R$\bar{3}$m Bi$_2$Se$_3$(0001) contacted by I4/mcm W$_2$B(101) was studied in r2SCAN+rVV10 with HSE06 band edges (remark: this method failed a lab check: a barrier's change between two metals on one substrate), where its p-type SBH equals 0.602 eV.
Within r2SCAN with HSE06 band edges, BiY on amorphous SiO2 (remark: a learned potential made the glass; doubtful) is found to have a p-type SBH of 5.81 eV.
the AgIr/a-ZrO$_2$ interface was studied in r2SCAN with HSE06 band edges (remark: a learned potential made the glass; doubtful), where its p-type SBH equals 3.79 eV.
the Ba/a-ZrO$_2$ interface was studied in r2SCAN with HSE06 band edges (remark: a learned potential made the glass; doubtful), where its p-type SBH equals 4.32 eV.
the Mo$_3$Y/a-Al$_2$O$_3$ interface was studied in r2SCAN with HSE06 band edges (remark: a learned potential made the glass; doubtful), where its p-type SBH equals 4.82 eV.
the W$_3$Lu/a-ZrO$_2$ interface was studied in r2SCAN with HSE06 band edges (remark: a learned potential made the glass; doubtful), where its p-type SBH equals 4.32 eV.
Within r2SCAN+rVV10 with HSE06 band edges, the PbI$_2$ monolayer/CoSi$_2$(111) interface (remark: this method failed a lab check: a barrier's change between two contacts, against spectra) is found to have a p-type SBH of 1.87 eV.
AlPt on amorphous SiO2 was studied in r2SCAN with HSE06 band edges (remark: a learned potential made the glass; doubtful), where its p-type SBH equals 5.29 eV.